Simulation summary

Compound	Space group	Functional	Remark	Formation energy per atom [eV/atom]
AgAlCr4S8	F-43m	DFT-PBE	-	-0.73
ScGaAl4N6	Cm	DFT-PBE	doubtful: it includes the strain energy of another functional's geometry	-1.23
Sr2ScNbO6	I4/mmm	DFT-PBEsol	-	-3.21
NbWCo4	F-43m	PET-OMat-S (machine-learned potential)	-	-0.06
In4AsSb3	R3m	PET-OMat-S (machine-learned potential)	-	-0.13
AgTlS2	I-4m2	DFT-r2SCAN	-	0.05
ZrHf2TiS8	C222	TPSS	doubtful: it includes the strain energy of another functional's geometry	-1.40
FeCoB2	P2_1/m	DFT-PBE	doubtful: it includes the strain energy of another functional's geometry	-0.36
zirconium orthogermanate (ZrGeO4)	Cmmm	DFT-r2SCAN	-	-2.66
MgCdW2O8	P2	DFT-PBE	-	-2.13
Sn5GeSi4	Imm2	DFT (LDA)	-	0.11
Cs2AuAsI6	P4/mmm	MACE-MPA-0 (machine-learned potential)	-	-0.86